## *(CH₃)₂NNH₂ → *CH₃N(CH₂)NH₂ + *H on Ru(0001) predosed with oxygen to 9.8 atoms nm⁻², 1.02 nm² cell
optB88-vdW//rev-vdW-DF2 results
remark: the same calculation in rev-vdW-DF2 missed its lab check on clean surfaces' barriers
reaction barrier measured from the adsorbed reactant: 1.17 eV
TS energy shift, covered minus clean surface, gas-referenced: 0.24 eV

## fluorinated MgO(111), with 13.1 F per nm², reaction MgCl2* → Mg vacancy + MgCl2(g) at a top Mg atom (originally bonded to 3 O and 3 F), 1.22 nm² cell
HSE06-D3(BJ)//r²SCAN+rVV10 results
remark: not checked against measurements; a state may be metastable
energy to desorb the etch product: 5.45 eV

## amorphous Ga2O3, O atom (of a hydroxyl; neighbours Ga at 1.88 Å (which has 4 O), Ga at 1.94 Å (5 O); H at 0.976 Å; 0.98 Å from the defect) at interstitial H (charge +1; as a hydroxyl; nearest metals Ga at 2.5 Å, Ga at 2.5 Å, Ga at 2.8 Å, Ga at 2.9 Å and Ga at 3.2 Å), 1 eV broadening, energy scale calibrated to ZnO's measured peak
r²SCAN with a full core hole results
remark: such values missed their lab check; a learned potential made the glass; includes a lasting rearrangement of the glass
O K-edge XANES onset energy at σ = 0.25 Mb: 534.32 eV
centre of gravity of the oxygen K-edge X-ray absorption spectrum over 528–548 eV: 539.62 eV
energy position of peak 1 of 2 in the O K-edge X-ray absorption near-edge structure: 536.4 eV
energy of the 2nd of 2 maxima in the oxygen K-edge X-ray absorption spectrum: 538.4 eV

## In4AsP3 in P-43m, interstitial Pd, an ordered alloy
DD-RSH-CAM results
remark: a lower state may be missing; this method missed its lab check
highest stable defect charge state: 1 e
q_min (lowest stable charge state): 0.00 e

## Ag-substituted polar orthorhombic HfO₂ with Ag on 6.25% of cation sites and 4.69% of the O sites vacant to compensate it, stress-free, one quasi-random Hf30Ag2O61 cell, lowest unconstrained path found for polarization reversal in 32 formula units
r²SCAN+rVV10 results
transition-state cell volume normalized per cation site: 33.41 Å³
calculated band-gap energy (at the transition state): 3.06 eV

## hydroxylated α-cristobalite SiO₂(101) (single silanols, 4.9 OH/nm²), reaction O-InMe2* + H → O-InMe* + CH4 (ligand's removal by a hydrogen atom; following O-H* + InMe3 → O-InMe2* + CH4; the grafted In is bonded to one O and one OH of the surface), 1.63 nm² cell
HSE06-D3(BJ)//r²SCAN+rVV10 with a ωB97M-V cluster correction results
remark: not checked against measurements; a lower path may exist
ETS relative to the separated reactants: -0.16 eV
reverse barrier from the adsorbed products: 1.76 eV
overall energy barrier including desorption (largest rise from any state to a subsequent one): 0.20 eV

## the reactant complex of the gas-phase protolysis Co(Me-amd)2 + HCl → Co(Me-amd)Cl + HMe-amd, quartet; HMe-amd: N,N'-dimethylacetamidine, Me-amd: N,N'-dimethylacetamidinate
PW6B95-D3(BJ)//ωB97X-D3(BJ) results
remark: not checked against measurements
H_rel (298 K, separated reactants as zero): -32.6 kJ mol⁻¹

## bare (111)-oriented silver surface, ordered monolayer of the amine C18H39N (R-NH2 → RNH2*, R = octadecyl), 3.97 molecules per nm², 2 per cell
rev-vdW-DF2 results
remark: not checked against measurements
surface work function prior to functionalisation: 4.80 eV

## additional nickel atom in the amorphous As₂Se₃ matrix, charge +2, Fermi level at mid-gap, mean over cells' lowest sites
r2SCAN results
remark: not checked against measurements; a learned potential made the glass; the guest binds to a flaw of the glass in some cells
solution energy relative to bulk Ni: 0.77 eV
solution energy relative to a free Ni atom: -3.82 eV

## amorphous In-Ga-Zn oxide (In:Ga:Zn = 1:4:1), Ga atom (neighbours O at 1.82, 1.83, 1.85 and 1.88 Å; nearest metal Zn at 2.76 Å; 3.68 Å from the defect) at interstitial H (charge +1; as a hydroxyl; nearest metals Ga at 2.4 Å, Ga at 2.4 Å, Zn at 2.4 Å, Ga at 2.8 Å and Zn at 3.1 Å)
r2SCAN results
remark: not checked against measurements; a learned potential made the glass; without the cell's charged background, about 0.2 eV higher per unit of positive charge; with the core hole its sign may differ
Ga 1s binding energy shift without final-state effects, relative to the Ga average in the defect-free film: 0.22 eV
initial-state Ga 1s core-level binding energy shift relative to the same atom in the defect-free structure: 0.32 eV

## Ni at the Σ9 (221)[1-10] symmetric tilt grain boundary in bcc Mo, substituting for Mo, 3.36 solute atoms per nm²
r²SCAN + Landauer transport results
remark: this method missed its lab check on pure metals' clean boundaries; may not be converged
excess specific resistance relative to the clean boundary: 0.058 fΩ m²
area-normalized resistance: 0.952 fΩ m²
average electron reflection coefficient: 53.3 %
area-normalized Landauer conductance: 0.5596 ×10¹⁵ S/m²

## 4H-silicon carbide, V_C-Mg_Si, 4H polytype, charge 0, Cs symmetry, local vibrational mode: the highest of 3, mostly of atoms other than the defect's Mg, in a phonon gap
PBEsol at r²SCAN's lattice results
remark: its lab check passed, but had no case like this
harmonic wavenumber: 683 1/cm

## Mg migration along the Ti-terminated Rh(111)/TiN(111) coincidence interface, matched at 16:13 surface cells, rotated by 13.9°, TiN strained by -0.4% and -0.4%
RPBE results
remark: the same calculation in r2SCAN missed its lab check; an idealized interface; metastable, as the host can rebuild around the defect
relative stability of the Mg_Rh–V_Rh pair (energy above the most stable Mg state there): 1.30 eV

## cubic diamond (carbon), Cᵢ-Ge_C, charge +1, spin 1/2, about C1 symmetry, nucleus: C with 3 C at 1.30 to 1.39 Å, part of the defect, 1.3 Å from the atom with the most spin
HSE06 results
¹³C hyperfine A-tensor eigenvalue closest to zero: -17.6 MHz
middle principal component of the carbon-13 HFC tensor (ordered by magnitude): 19.1 MHz
largest-magnitude principal component of the carbon-13 HFC tensor: -22.0 MHz
core-polarization contribution to the ¹³C isotropic hyperfine coupling constant: -14.0 MHz

## gas-phase dissociative ionization e⁻ + S(NHMe)(NEtMe) → S(NHMe)⁺ + NEtMe + 2 e⁻
B2GP-PLYP-D3(BJ)//ωB97X-D3(BJ) results
remark: not checked against measurements
thermochemical onset at 0 K: 10.17 eV

## argutite (germania), Ni_Ge center, charge -1, spin 1/2, about D2h symmetry, nucleus: O with 2 Ge at 1.85 to 1.88 Å and 1 Ni at 1.88 Å, 1.88 Å from the atom with the most spin, mean of 4 alike
HSE06 results
¹⁷O isotropic hyperfine coupling constant: -12.5 MHz
¹⁷O anisotropic hfi parameter (A∥ − a)/2: 0.94 MHz
oxygen-17 quadrupole coupling constant (QCC): 8.99 MHz
electric field gradient asymmetry parameter: 0.14
spin density integrated over the atom's Voronoi cell: -0.014 electrons
site-projected net spin of s character (PAW sphere): 0.001 electrons

## one Cl atom on a free-standing trigonal prismatic (1H) WSe₂ monolayer with one top-plane Se atom removed
r²SCAN+rVV10 results
remark: r2SCAN+rVV10 missed the one such barrier measured; bonds of the sheet break open; the atom probably desorbs more easily than it passes
top-to-bottom penetration barrier from the landing site: 7.08 eV
bottom-to-top penetration barrier from the landing site: 5.10 eV

## a-In–Ga–Zn–O with cation ratio In:Ga:Zn = 1:3:6, Zn atom (bonded to 5 O; 4.00 Å from the defect) at an O vacancy holding one H (charge -1; as H on metal; the missing O was bonded to 1 In, 1 Ga and 2 Zn; nearest metals Zn at 1.5 Å, Ga at 1.7 Å, Zn at 2.0 Å, In at 2.6 Å and Ga at 3.5 Å)
HSE06 on r²SCAN geometries results
remark: such values missed their lab check; a learned potential made the glass; metals trap two of the electrons, and in HSE06 such forms are almost never as stable as charge +1
⁶⁷Zn quadrupolar coupling constant C_Q: 16.6 MHz

## zircon (ZrSiO₄), Al_Si center, charge 0, spin 1/2, about Cs symmetry, nucleus: Zr with 8 O at 2.10 to 2.36 Å, 2.36 Å from the atom with the most spin
HSE06 results
remark: a lower, rearranged state exists; the isotropic part is numerically unsure by about 3 MHz; the isotropic part lacks core polarization
isotropic hyperfine parameter a for zirconium-91: 6.14 MHz

## zinc blende Si₀.₅Ge₀.₅, Wᵢ center, an ordered alloy, charge +1, spin 1/2, about C3v symmetry, nucleus: Si with 4 Ge at 2.39 to 2.41 Å, 4.6 Å from the atom with the most spin, mean of 6 alike
PBEsol on HSE06 geometries results
remark: sensitive to the k-mesh
spin density integrated over the atom's Voronoi cell: 0.005 electrons

## monoclinic hafnia in P2₁/c, Liᵢ-Si_Hf, in its lowest form at each charge
r2SCAN results
remark: not checked against measurements
lowest principal value of the defect elastic dipole, q = -1, Fermi energy at the valence-band maximum (expansion positive): 7.3 eV
second-largest principal value of the elastic dipole tensor Pij at q = -1 with the Fermi level at the valence band edge (positive sign for expansion): 10.1 eV
elastic dipole tensor, max. principal value (q = -1, EF at VBM, > 0 for expansion): 21.7 eV

## zinc blende gallium(III) arsenide in F4̄3m, Ag_Ga center, charge -1, spin 1/2, about C1 symmetry, nucleus: Ga with 4 As at 2.42 to 2.46 Å, 2.42 Å from the atom with the most spin
r²SCAN on HSE06 geometries results
remark: sensitive to the k-mesh; the isotropic part lacks core polarization; in a test radical the isotropic part was over 25% off the all-electron value
Fermi contact term for ⁶⁹Ga: -28.1 MHz
axial hyperfine coupling constant b of ⁶⁹Ga (with A∥ = a + 2b): -0.85 MHz

## the reaction Co(EtCp)2(g) + 5 (CH3)3CNH2(g) → Co(s) + 5 CH3C(CH2)NH2(g) + 19/2 C2H4(g)
optB88-vdW//rev-vdW-DF2 results
remark: this method missed its lab check, putting depositions too far uphill
electronic contribution to the reaction energy: 10.59 eV
free energy of reaction, ΔGr, at 200 °C and a partial pressure of 1 bar for each gas: 2.76 eV
free energy of reaction, ΔGr, at 300 °C and a partial pressure of 1 bar for each gas: 1.29 eV
free energy of reaction, ΔGr, at 400 °C and a partial pressure of 1 bar for each gas: -0.15 eV

## gas-phase ligand-exchange reaction Ir(CH₂CHCH₂)(CO)₃ + SiH₃N(CH₃)₂ → Ir(N(CH₃)₂)(CO)₃ + SiH₃CH₂CHCH₂
transition-state theory with Eckart tunneling on PBE0-D3(BJ)//ωB97X-D3(BJ) results
remark: not checked against measurements; a far lower saddle may exist
base-10 logarithm of the limiting high-pressure rate constant k∞ in cm³ molecule⁻¹ s⁻¹ at 100 °C: -33.2
base-10 logarithm of the limiting high-pressure rate constant k∞ in cm³ molecule⁻¹ s⁻¹ at 200 °C: -29.8
base-10 logarithm of the limiting high-pressure rate constant k∞ in cm³ molecule⁻¹ s⁻¹ at 300 °C: -27.6
base-10 logarithm of the limiting high-pressure rate constant k∞ in cm³ molecule⁻¹ s⁻¹ at 400 °C: -25.9

## ferroelectric orthorhombic (Pca2_1) Hf₀.₅Zr₀.₅O₂(001) sandwiched between RuAl(110) electrodes under short-circuit conditions, 10 cation planes thick, ordered alloy, CsCl-type RuAl strained to fit the film, abrupt single-domain model, polarization counted from cubic fluorite, at the interface that the polarization points away from
r²SCAN+rVV10 results
remark: not checked against measurements
out-of-plane separation Δz between the film's outermost cations and the electrode's terminating plane: 2.72 Å
buckling of the interfacial electrode plane: 0.28 Å
electrode Bader charge (half nearest the interface): 3.94 e/nm²
avg. Bader charge, outermost film O: -1.40 e
height of the film's outermost O atom relative to its last cation plane: 1.57 Å

## monoclinic zirconium dioxide in P2₁/c, Ti_Zr-N_O, charge +2, spin 1/2, on the O site with 3 Zr at a mean 2.09 Å, about C1 symmetry, nucleus: O with 3 Zr at 2.05 to 2.14 Å, 2.83 Å from the atom with the most spin
HSE06 results
¹⁷O principal hyperfine coupling constant (smallest in magnitude): -2.27 MHz
¹⁷O HFC principal value Aii (second largest in magnitude): -2.31 MHz
¹⁷O A-tensor eigenvalue of largest magnitude: -10.5 MHz
core contribution to the ¹⁷O Fermi contact term: 2.03 MHz

## GaN (wurtzite), In content 8.33% of cation sites, (0001) film at +1% biaxial strain, one quasi-random Ga44In4N48 cell, uniform polarization reversal through the layered hexagonal structure
r²SCAN+rVV10 results
remark: not checked against measurements
polarization reversal barrier: 518.3 meV per formula unit
energy of the polarization-reversed state with respect to the starting state, for a fixed dopant arrangement: 0.0 meV per formula unit
switched charge density along c divided by two (Ps): 127.5 μC cm⁻²

## fragmentation of adsorbed Ni(PF₃)₃ into Ni(PF₃)₂ and PF₃ adspecies on Al-terminated Ni₂Al₃(101̄1)
harmonic transition-state theory on RPBE//rev-vdW-DF2 results
remark: an adsorbate has partly split; no saddle was found on the path
base-10 logarithm of the per-site reverse rate constant in s⁻¹ at 300 °C and unit coverages: -4.6

## CH₂* on CH₂CHCH₂-precovered Rh(111), 3.0 CH₂CHCH₂ nm⁻², 1.01 nm² cell
rev-vdW-DF2 results
minimum bond length from adsorbed-species carbon to surface rhodium: 2.01 Å
minimum bond length from adsorbed-species hydrogen to surface rhodium: 1.79 Å
maximum C–H bond distance in the adsorbate: 1.22 Å

## a-GaZnO (Ga:Zn = 5:1), Zn atom (bonded to 4 O at 1.89 to 2.01 Å) (the higher in coupling of 2 such), defect-free, quenched sample 5
LAK on r²SCAN geometries results
remark: such values missed their lab check; a learned potential made the glass
⁶⁷Zn quadrupolar coupling constant C_Q: -12.9 MHz

## gaseous S(OEt)2⁺, doublet, cation of: diethoxosulfur
ωB97X-D3(BJ) results
smallest sulfur–oxygen internuclear separation (central atom to ligand): 1.529 Å
longest S(center)–O(ligand) distance: 1.556 Å
O–S–O angle: 105 degrees

## Al₂O₃ on In₃GaZn₂O₈ (both amorphous), In atom (bonded to 1 H at 2.05 Å and 5 O at 2.09 to 2.30 Å; bonded to the added H; 1.1 Å into the amorphous In3GaZn2O8 from the interface) at an O vacancy with added H (charge +1; 0.8 Å into the amorphous In3GaZn2O8 from the interface) in a stack
HSE06 ΔSCF results
remark: atoms' shifts narrowly missed their lab check; one small model of the interface
In 3d core-level shift relative to the same atom in the defect-free structure: 0.52 eV